{"formula": "isolated-molecule (gas-phase) reaction Al(CH3CH(CH3)O)(CH3)2 + PH3 → Al(CH3)2(PH2) + CH3CH(CH3)OH", "xc": "PBE0-D3(BJ)//ωB97X-D3(BJ)", "remark": "the same calculation in ωB97M-V missed its lab check on activation energies; the saddle lies below the separated products", "Δ‡H at 298 K (singlet PES, referenced to separated reactants) [kJ mol⁻¹]": 49.9}
{"formula": "gas-phase ligand exchange Pt(CH3)3Cp + Al(CH3)3 → Pt(CH3)4 + Al(CH3)2Cp", "xc": "PW6B95-D3(BJ)//ωB97X-D3(BJ)", "remark": "not checked against measurements; the saddle lies below the separated products", "Δ‡H at 298 K (singlet PES, referenced to separated reactants) [kJ mol⁻¹]": 36.9}
{"formula": "protonolysis of SiF(CH3)2(N(CH3)2) by HF in the gas phase, yielding SiF2(CH3)(N(CH3)2) and CH4", "xc": "ωB97M-V//ωB97X-D3(BJ)", "remark": "this method missed its lab check on activation energies", "Δ‡H at 298 K (singlet PES, referenced to separated reactants) [kJ mol⁻¹]": 115.3}
{"formula": "the gas-phase ligand exchange Rh(Me-amd)(CO)2 + Zn(C2H5)2 → Rh(C2H5)(CO)2 + Zn(Me-amd)(C2H5)", "case": "Me-amd: N,N'-dimethylacetamidinate", "xc": "PBE0-D3(BJ)//ωB97X-D3(BJ)", "remark": "not checked against measurements; the saddle lies below the separated products", "Δ‡H at 298 K (singlet PES, referenced to separated reactants) [kJ mol⁻¹]": -3.2}
{"formula": "the gas-phase oxidative addition MoI4 + CH4 → MoH(CH3)I4", "xc": "CCSD(T)//ωB97X-D3(BJ)", "remark": "the same calculation in ωB97M-V missed its lab check on activation energies; its basis overbinds saddles with such heavy atoms, so the barrier is probably too low", "Δ‡H at 298 K (singlet PES, referenced to separated reactants) [kJ mol⁻¹]": 181.2}
{"formula": "gas-phase abstraction Ru(cod)(CO)3 + Cl → Ru(cyclo[CH2CH2CHCHCH2CHCHCH])(CO)3 + HCl", "case": "cod: 1,5-cyclooctadiene", "xc": "ωB97M-V//ωB97X-D3(BJ)", "remark": "this method missed its lab check on activation energies", "activation enthalpy ΔH‡ at 298 K for the doublet pathway from isolated reactants [kJ mol⁻¹]": -58.1}
{"formula": "the gas-phase abstraction W(CH3)6 + O → W(CH2)(CH3)5 + OH", "xc": "PW6B95-D3(BJ)//ωB97X-D3(BJ) (ωB97X-V for some structures)", "remark": "the same calculation in ωB97M-V missed its lab check on activation energies", "TS enthalpy relative to isolated reactants (triplet surface, T = 298 K) [kJ mol⁻¹]": -13.0}
{"formula": "gas-phase oxidative addition Rh(C2H4)Cp + SiHCl3 → RhH(SiCl3)(C2H4)Cp", "xc": "PBE0-D3(BJ)//ωB97X-D3(BJ)", "remark": "the same calculation in ωB97M-V missed its lab check on activation energies", "Δ‡H at 298 K (singlet PES, referenced to separated reactants) [kJ mol⁻¹]": -26.6}
{"formula": "silyl-transfer reaction SiH2I2 + SiHCl3 → SiHI2SiCl3 + H2 in the gas phase", "xc": "r2SCAN-D4//ωB97X-D3(BJ)", "remark": "not checked against measurements", "Δ‡H at 298 K (singlet PES, referenced to separated reactants) [kJ mol⁻¹]": 246.3}
{"formula": "the gas-phase insertion SiHCl3 + SiHCl → SiH2ClSiCl3", "xc": "PW6B95-D3(BJ)//ωB97X-D3(BJ)", "remark": "the same calculation in ωB97M-V missed its lab check on activation energies", "Δ‡H at 298 K (singlet PES, referenced to separated reactants) [kJ mol⁻¹]": -2.8}
{"formula": "the gas-phase protolysis GaF3 + CH3SH → Ga(CH3S)F2 + HF", "xc": "PBE0-D3(BJ)//ωB97X-D3(BJ)", "remark": "the same calculation in ωB97M-V missed its lab check on activation energies; the saddle lies below the separated products", "Δ‡H at 298 K (singlet PES, referenced to separated reactants) [kJ mol⁻¹]": -55.8}
{"formula": "gas-phase reaction BCl2OCH3 + CH3OH → BCl(OCH3)2 + HCl", "xc": "ωB97M-V//ωB97X-D3(BJ)", "remark": "this method missed its lab check on activation energies", "Δ‡H at 298 K (singlet PES, referenced to separated reactants) [kJ mol⁻¹]": 18.6}